optB88-vdW gives lanthanum substituting for yttrium (5-fold site) in orthorhombic Y5Co2Si in Fmmm (1 in 20) (remark: doubtful: it includes the strain energy of another functional's geometry) a ΔE_sub of 0.3 eV.
GFN1-xTB (tight binding) gives monoclinic Ge8Si5C3 in Cm a DOS near EF (about ±0.4 eV) of 0.185 states/eV per atom.
r2SCAN gives NbGeAs in P4/nmm a unit cell dimension a of 3.586 angstrom and a unit cell dimension c of 7.945 angstrom.
BEEF-vdW gives Mg substituting for Cr (12-fold site) in Cr in Pm-3n (12.5% Mg) a DOS near EF (about ±0.4 eV) of 0.933 states/eV per atom.
r2SCAN gives the neutral yttrium vacancy in tetragonal Y2Ir3PtSi4 in P-4m2 (30-atom cell, from the pure elements) a defect formation energy of 4.6 eV.
GW (G₀W₀@PBEsol) predicts that 2H-YCuO2 in P63/mmc has a computed band gap Eg of 3.8 eV. In experiments on YCuO2 (phase not stated), the optical gap is 3.5 eV.
mBEEF gives the orthorhombic Nb5Cr (010) surface in Cmmm (6.7 Å film) a work function of 4.5 eV.
r2SCAN gives tetragonal Zn3Ga2Ge3N8 in P-4 a formation enthalpy of -0.4 eV/atom.